DFT results

rhombohedral Rh<sub>3</sub>Pt<sub>2</sub>Co<sub>2</sub> (R3m), constrained to the Co<sub>2</sub>Pt<sub>2</sub>Cu<sub>3</sub> lattice
functional: DFT (r2SCAN)
density of states within about 0.2 eV of the Fermi level: 1.128 states/eV per atom
spin polarisation near the Fermi level: -11.69 %
largest spin moment on one atom: 2.050 μB

tetragonal Ag<sub>3</sub>Hf (P4/nmm)
functional: MS-B86bl
density of states within about 0.2 eV of the Fermi level: 0.419 states/eV per atom

orthorhombic SnPd<sub>3</sub>Sr<sub>4</sub> (Pmm2)
functional: DFT (r2SCAN)
density of states within about 0.2 eV of the Fermi level: 0.518 states/eV per atom

tetragonal Zr<sub>2</sub>Ta<sub>5</sub> (I4/mmm)
functional: DFT (r2SCAN)
density of states within about 0.2 eV of the Fermi level: 1.309 states/eV per atom